Simulation summary

Compound  Space group  Case  Method  Remark  Result
SiO2  -  Si primary knock-on atom (PKA), α-quartz type, 4-fold O coordination, 180 atoms per supercell, 0 K, a single 29.7 eV knock-on event about 3° off the compression direction of one of the atom's bonds, at 3° to the vector to a bonded atom and 109° to the c axis, aimed 0.1 Å wide of the O atom 1.6 Å downrange  r²SCAN molecular dynamics  -  recoil atom kinetic energy after 3.94 fs 15.23 eV; recoil atom kinetic energy after 5.61 fs 5.20 eV; recoil atom kinetic energy after 7.39 fs 1.32 eV; recoil atom kinetic energy after 11.34 fs 0.34 eV; recoil atom kinetic energy after 16.8 fs 0.47 eV; recoil atom kinetic energy after 24.62 fs 0.35 eV
reaction SbBr2(g) + e⁻ → SbBr⁻(g) + Br(g)  -  -  PBE0-D3(BJ)//ωB97X-D3(BJ)  not checked against measurements  thermodynamic threshold (T = 0 K) 1.18 eV
(CH3)3CN adsorbed on Mo(110)  -  lateral cell area: 1.12 nm²  optB88-vdW//rev-vdW-DF2  not checked against measurements  average formation energy per adsorbate at a coverage of 0.9 nm⁻², relative to gas-phase CH4, NH3 and H2 0.58 eV; average formation energy per adsorbate at a coverage of 1.8 nm⁻², relative to gas-phase CH4, NH3 and H2 0.56 eV; average formation energy per adsorbate at a coverage of 2.7 nm⁻², relative to gas-phase CH4, NH3 and H2 0.62 eV; average formation energy per adsorbate at a coverage of 3.6 nm⁻², relative to gas-phase CH4, NH3 and H2 0.69 eV
the aqueous cleavage of the Si-Ge bond of Si(GeH3)(OH)2-GeH3 (a cluster model of SiGe) by HF with HCl  -  3 further explicit waters, etchant at 1 mol/L, its parts already together, associative path  LC-ωPBE-D3(BJ)/SMD//B3LYP-D4  this method missed its lab check; ωB97M-V's barriers for Ge and SiGe are far above those from measured etch rates  largest free energy barrier at 25 °C measured from the reactants or any preceding minimum 93.9 kJ/mol; lg(k/s⁻¹) per bond from Eyring theory at 25 °C and c(preassociated etchant) = 1 mol/L -3.7
H-covered 4H-SiC(0001)  -  reaction CH3(g) + H* → CH4(g) (abstraction by a radical) at a surface Si atom, lateral cell area of 0.98 nm²  rev-vdW-DF2//r²SCAN+rVV10  r2SCAN+rVV10 missed its lab check on barriers  Ea from the adsorbed state 0.04 eV; relative energy of the transition state (zero = separated reactants) -0.06 eV; ΔE‡_rev (adsorbed products) 0.93 eV; overall activation energy, largest rise from any state to a later one, with desorption included 0.10 eV
α-Al2O3  R-3c  Ga–vacancy defect pair (Ga_Al–V_O), charge state 0  r²SCAN  such values missed their lab check, which had only other elements  initial-state ΔEB(Al 2p), defective minus perfect crystal, for a single atom 2.3 Å from the defect centre (lower signed value of 2 site types there) 0.11 eV; initial-state Al 2p core-level shift (CLS, binding-energy scale) from pristine bulk for one atom in the shell 2.3 Å from the defect center, higher in value of the shell's 2 site classes 0.27 eV; initial-state Al 2p core-level binding energy shift relative to the pristine crystal for an atom 2.5 Å from the defect center 0.26 eV; initial-state Al 2p core-level binding energy shift relative to the pristine crystal for an atom 3.3 Å from the defect center -0.37 eV; initial-state Al 2p core-level binding energy shift relative to the pristine crystal for an atom 4.6 Å from the defect center -0.32 eV
pair of neutral H and In atoms in vacuum  -  lowest state found, referenced to the free atoms  scalar-relativistic PBE0  not checked against measurements  interaction energy at a separation of 0.6 Å 64.55 eV; interaction energy at a separation of 0.7 Å 38.84 eV; interaction energy at a separation of 0.8 Å 24.03 eV; interaction energy at a separation of 0.9 Å 14.68 eV; interaction energy at a separation of 1 Å 8.584 eV; interaction energy at a separation of 1.1 Å 4.529 eV
hydroxylated bixbyite In2O3(111) [3.4 bridging OH nm⁻², 0.6 OH nm⁻² → Cl]  -  A = 1.78 nm² per surface cell  r²SCAN+rVV10  -  average Bader charge, before surface modification, on surface In atoms that receive 1 added Cl 1.97 e; avg. Bader partial charge, surface In carrying 1 added Cl, after modification 1.93 e; mean In–O back-bond length before modification, for back bonds that stay intact, surface In bonded to 1 of the added Cl 2.204 angstrom; mean In–O back-bond length after modification, intact back bonds of surface In bonded to 1 added Cl 2.188 angstrom
amorphous Si3N4, surface groups: 4.3 NH2/nm² + 4.3 NH/nm²  -  MoCl5 adsorbed on a full inhibitor layer of octylphosphonic acid (bound by OctPO3H2 + NH2* → PC8H18O3* + NH3; 4.3 per nm²), 10 Pa gas pressure, 1.16 nm² cell  transition-state theory on optB88-vdW//r²SCAN+rVV10  not checked against measurements; one patch of a glass that a learned potential made; the slab has a lower form; with estimated vibrations  log10(θ) at adsorption-desorption equilibrium for the intact molecule, 400 °C, reactions ignored -8.2
scission of a ring bond in cyclo[C(CH3)(O)CHCHCHCH]*, yielding CH3C(O)CHCHCHCH*, on Rh(111)  -  -  harmonic transition-state theory on rev-vdW-DF2  this method missed its lab check on barriers  log10 of the forward rate coefficient in s⁻¹ at 200 °C 6.5; log10 of the forward rate coefficient in s⁻¹ at 300 °C 7.7; log10 of the forward rate coefficient in s⁻¹ at 400 °C 8.6; log10 of the reverse rate coefficient in s⁻¹ at 300 °C 3.6
gaseous diethyltellurium (TeEt2)  -  Te atom (bonded to 2 C), isolated gas-phase molecule  r²SCAN ΔSCF on r²SCAN+rVV10 geometries  its lab check passed, but lacked some of these elements; its calibration, in a metal, may not carry over  Te 3d5/2 core-electron binding energy (CEBE) relative to vacuum after calibration to a single measured line 579.30 eV
heavily phosphorus-doped 3C-SiC (F-43m, doping concentration 1.8×10²¹ cm⁻³, 3.7% C-site substitution)  -  periodically repeated neutral dopants, lattice constants fixed at the undoped r2SCAN values, no SOC  HSE06 on r²SCAN geometries  this method missed its lab check  electron optical mass (pristine host, rigid-band model, same carrier concentration) 0.371 m₀; unscreened plasma energy of the undoped host in the rigid-band approximation at the same electron concentration 2.58 eV
TaN  P-6m2  free-standing [10-10] NW (diameter 1.23 nm), 56 atoms per unit cell, composition Ta28N28, T = 300 K, transport along the wire axis  PBEsol on rescaled r²SCAN geometries  not checked against measurements; the k-mesh may miscount a channel  ballistic conductance for a Fermi level shift of -0.2 eV 3.38 G₀; ballistic conductance for a Fermi level shift of -0.1 eV 3.09 G₀; ballistic conductance for a Fermi level shift of +0.1 eV 3.33 G₀; ballistic conductance for a Fermi level shift of +0.2 eV 3.18 G₀
cyclo[CH(CH2CH3)CH2CH2CH2CH2]* → cyclo[C(CH2CH3)CH2CH2CH2CH2]* + H* on Ir(111)  -  -  optB88-vdW//rev-vdW-DF2  the same calculation in rev-vdW-DF2 missed its lab check; further bonds break past the saddle  forward activation barrier from the adsorbed reactant 0.76 eV; ETS relative to the gas-phase reactant -0.21 eV
reaction Zn(iPr-amd)(C2H5)* → Zn(C2H5)* + iPr-amd* on Co(0001)  -  iPr-amd: N,N'-diisopropylacetamidinate  RPBE//rev-vdW-DF2  this method puts whole depositions too far uphill  reaction energy for separately adsorbed reactants and products -0.60 eV
gaseous Mo(iPr-amd)(C5Me5)(CO)2  -  from the crystal with space group Pnma, 4 formula units per primitive cell  rev-vdW-DF2  -  dipole moment 5.58 D; average Mo–C bond length 2.248 angstrom; average Mo–N bond length 2.187 angstrom